DFT results

FeNbO6Sr2 (space group Cmmm) | r²SCAN+U | total magnetic moment per atom: 0.0 Bohr magnetons per atom